{"formula": "polar orthorhombic (Pca21) Hf0.5Zr0.5O2 with Ca on 3.12% of the cation sites and compensating vacancies on 1.56% of the O sites", "case": "(001) film at +3% biaxial strain, one quasi-random Zr16Hf15CaO63 cell, uniform polarization reversal through the tetragonal structure", "xc": "DFT (PBEsol)", "remark": "not checked against measurements; the tetragonal structure is no minimum here, so the path may pass by others", "energy offset of the reversed-polarization state from the starting state, without dopant migration [meV per formula unit]": 9.9, "P_sp (half the switching charge along c) [μC cm⁻²]": 37.9}
{"formula": "polar orthorhombic (Pca21) ZrO₂ with Sn on 18.8% of the cation sites", "case": "zero stress, single Zr₂₆Sn₆O₆₄ SQS cell, homogeneous polarization switching with polar and spacer layers interchanged", "xc": "DFT-LDA", "remark": "not checked against measurements", "energy offset of the reversed-polarization state from the starting state, without dopant migration [meV per formula unit]": -1.9, "P_sp (half the switching charge along c) [μC cm⁻²]": 50.0}